r2SCAN meta-GGA gives a neutral barium interstitial (Ba_i) in BaPt2Ga2 in I4/mmm (25-atom cell, chemical potentials of the pure elements) (remark: doubtful: the cell, or its vacuum, may be too small for this result) a formation enthalpy of 2.1 eV.
HISS predicts that the (100) surface of KH2NiPO5 in Pmn21 (8.3 Å film) has a calculated band gap E_g of 5.4 eV.
r2SCAN meta-GGA predicts that the (100) Cu5GaAl2 surface in I4/mmm (film 10.5 angstroms in thickness) has an average DOS within approximately ±0.2 eV of the Fermi level of 0.280 states/eV per atom.
PET-OMAD-S+D3(BJ) (machine-learned potential) predicts that Re2STe3 in P-1 has a V/N of 22 Å3/atom.
PET-OMat-S (machine-learned potential) gives Sn3Ge2Si in I-4m2 a lowest zone-center optical phonon frequency (negative if imaginary) of 49.64 1/cm.
r2SCAN meta-GGA gives a neutral sulfur interstitial (S_i) in Pb2CdSn2S5 in C2/m (30-atom cell, chemical potentials of the pure elements) (remark: doubtful: the reference from which the result counts may be unsound) a formation enthalpy of 0.8 eV.
optPBE-vdW predicts that the (100) SrCu2As2 surface in P4/nmm (film 4.2 angstroms in thickness) has an average DOS within approximately ±0.2 eV of the Fermi level of 0.448 states/eV per atom.
DFT-LDA predicts that a neutral Sb-on-Na antisite in CsNa2SbSe4 in I-42m (32-atom cell, from the pure elements) (remark: doubtful: it includes the strain energy of another functional's geometry) has a formation enthalpy of 2.8 eV.
r2SCAN meta-GGA predicts that a mercury-on-silver substitution (Hg_Ag) (site 2 of 2) in MgAg2SnSe4 in I-4 (1-in-8 replacement) has a ΔE_sub of 0.7 eV.
SevenNet-0 (machine-learned potential) predicts that Zn substituting for Au in AuCr4GaS8 in F-43m (1 in 4) (remark: not the ground state) has a ΔE_sub of -1.2 eV.
TASK predicts that a (001) film of CoNi2Al2 (about 7 Å thick (on the ordered crystal's own axes), with Ag for the outermost Ni) has an average DOS within approximately ±0.2 eV of the Fermi level of 0.277 states/eV per atom, a spin polarisation of the electronic states near the Fermi level of 32.37 % and a maximum atom-resolved spin moment of 0.498 μ_B.
optB88-vdW predicts that the (010) Ba2HgAsSb surface in P21/m (film 14.1 angstroms in thickness) has a calculated band gap E_g of 0.8 eV.
vdW-DF-C09 predicts that the neutral manganese vacancy (V_Mn) (4-fold site) in Cr3Mn3O8 in C2/m (28-atom supercell) (remark: not the ground state) has a total spin moment per cell of 38.92 μ_B and a maximum atom-resolved spin moment of 4.471 μ_B.
TASK predicts that MgTl2SiSe4 in I-42m has a m_h* (harmonic average over directions) of 0.742 m₀.
DFT (PBEsol) predicts that Ag2Ga2SeTe3 in C2 has a ΔE_f of -0.3 eV atom⁻¹.
r2SCAN meta-GGA predicts that Al3In9P2Sb10 in Cm has a calculated band gap E_g of 0.4 eV.
r2SCAN meta-GGA gives the (010) surface of InAlPAs in Pmm2 (10.2 Å film) a γ_surf of 0.8 J/m².
r2SCAN meta-GGA predicts that the (100) Y2Au2Bi surface in P4/mbm (film 3.9 angstroms in thickness) has an average DOS within approximately ±0.2 eV of the Fermi level of 0.484 states/eV per atom.
mTASK predicts that a carbon-on-oxygen substitution (C_O) (4-fold site) in post-perovskite MgGeO3 in Cmcm (1-in-30 replacement) has a total spin moment per cell of 2 μ_B and a maximum atom-resolved spin moment of 0.891 μ_B.
r2SCAN meta-GGA gives K2TiF5 in Immm a V/N of 17 Å3/atom.
r²SCAN+SOC predicts that ScZrRuIr in F-43m (remark: doubtful) has a mean carrier speed at the Fermi energy of 3.408 10⁵ m/s.
rVV10 gives a phosphorus-on-molybdenum substitution (P_Mo) in MoO3-II (6.25% P-doped) a total spin moment per cell of 1 μ_B and a maximum atom-resolved spin moment of 0.467 μ_B.
PET-MAD-S 1.6 (machine-learned potential) predicts that a neutral Cu vacancy (site 1 of 3) in Cu6TaVTe8 in P-4m2 (32-atom cell, from the pure elements) has a formation enthalpy of 0.6 eV.
BEEF-vdW predicts that a neutral Ge-on-Rh antisite in La5Rh2Ge in Fmmm (32-atom cell, from the pure elements) (remark: doubtful: it includes the strain energy of another functional's geometry) has a formation enthalpy of -0.1 eV.